Calculated properties

Q: What does DD-r2SCANH give for Ga3AlMg4As4O4 (P1)?
A: The computed VBM–CBM gap is 2.3 eV.

Task: estimate the TPSSh result for Zn2Mg2STe2Se (Pm) (at the lattice parameters of Cd2Zn2STe2Se).
Answer: computed VBM–CBM gap 1.7 eV

Task: estimate the HISS result for Rb2PI5 (I4mm).
Answer: computed VBM–CBM gap 2.7 eV

Q: What does hybrid DFT (HSE06) give for Ca2K2IBr5 (Amm2)?
A: The computed VBM–CBM gap is 4.7 eV.

Q: What does DFT-PBEsol give for WTi2C2Si (P6_3mc)?
A: The computed VBM–CBM gap is 0.0 eV.

Task: estimate the hybrid DFT (HSE06) result for ordered Sn0.5Ge0.5Se2 (C2) (-1% axial strain in the [100] direction).
Answer: computed VBM–CBM gap 2.5 eV

Task: estimate the DFT (r2SCAN) result for β-Ge3N4 (P63/m) (+2.4% shear strain between [1-100] and [11-20]).
Answer: computed VBM–CBM gap 2.7 eV

Q: What does hybrid DFT (HSE06) give for GaNaSe2 (I4/mcm)?
A: The computed VBM–CBM gap is 2.7 eV.

Q: What does hybrid DFT (HSE06) give for CrZnF6 (R-3)?
A: The computed VBM–CBM gap is 3.2 eV.

Task: estimate the r2SCAN50+SOC result for Ga2SrP2 (R-3m) (remark: doubtful).
Answer: computed VBM–CBM gap 2.4 eV

Q: What does DFT (LDA) give for RhNiMo2 (Cmmm)?
A: The computed VBM–CBM gap is 0.0 eV.

Task: estimate the DFT (r2SCAN) result for Ta2SiB (P6_3/mmc).
Answer: computed VBM–CBM gap 0.0 eV